Computed values

free-standing (110) slab of monoclinic (P21/c) HfO₂ with 8 cation layers, 38 Å² surface cell, 2 H₂O added to each of the top and bottom faces by r2SCAN+rVV10 (remark: the same calculation in HSE06 missed its lab check; sensitive to the arrangement of H; the k-mesh can miss a band edge) → mean bulk-based ionization potential (IP) of the top and bottom surfaces 5.74 eV
diamond cubic Si, Ruᵢ center, charge -1, spin 1/2, about D2d symmetry, nucleus: Si with 4 Si at 2.35 to 2.36 Å, 4.48 Å from the atom with the most spin, mean of 4 alike by r2SCAN on HSE06 geometries → site spin magnetisation (Voronoi-cell integration) 0.003 electrons
glassy HfAl₂O₅, one He atom, passing through a ring of 4 Al, 2 Hf and 6 O at one periodic cell's bottleneck, centred 1.83 Å from the nearest atom of the undisturbed structure, closest contact 2.07 Å between He of the gas and O of the glass by rev-vdW-DF2 on r2SCAN+rVV10 geometries (remark: not checked against measurements; a learned potential made the glass) → permeation activation energy EP (maximum along the most favorable pathway through the glass, measured from the free gas) 1.35 eV, ETS − E_min for diffusion (TS: highest point of the easiest path through the glass, min: lowest-energy site) 1.16 eV
Sn(NMe2)4 adsorbed on bare AlN(10-10), molecular adsorbate, areal density 0.59 nm⁻² by r2SCAN+rVV10 (remark: at best metastable, as a reacted form is lower in r2SCAN+rVV10) → adsorbate charge state from Bader charge analysis (net charge, electron gain negative) -0.42 e, vacuum level shift ΔE_vac due to adsorption -0.54 eV
amorphous Al₂O₃ layer between (110)-oriented tungsten electrodes with an added O coverage of 6.2 nm⁻², at interface 1 by r²SCAN (remark: one small model of the interface) → interfacial W–Al bond density between electrode and oxide 1.8 per nm², mean W–Al bond distance between electrode and oxide 2.67 Å, interfacial W–O bond density between electrode and oxide 28.2 per nm², mean W–O bond distance between electrode and oxide 2.16 Å
Ru(dmpd)2 adsorbed on Ru(0001) precovered with 7.5 O per nm², 1.59 nm² cell, dmpd: 2,4-dimethylpentadienyl by rev-vdW-DF2 → sum of net atomic Bader charges over the adsorbate 0.53 e, adsorbate-induced work function change -1.99 eV, highest harmonic vibrational frequency of the adsorbate 3135 1/cm
the gas-phase reaction Al(CH3)F2 → Al(CH3)F + F by optB88-vdW//PBE0-D3(BJ) (remark: not checked against measurements) → ΔHr(T = 298 K) 658.5 kJ/mol
non-crystalline InGaZnO₄, O atom (bonded to 3 In at 2.07 to 2.26 Å), quenched sample no. 7, free of defects by r2SCAN with semicore states (remark: such values missed their lab check; a learned potential made the glass) → ¹⁷O C_Q 5.36 MHz